Computed values

Calculations on arsenic replacing silicon (AsSi) (site 3 of 5) in ordered Sn0.5Ge0.1875Si0.3125 (Pm) (1/10 substitution) with DFT-PBEsol yield a density of states within about 0.4 eV of the Fermi energy of 0.173 states/eV per atom.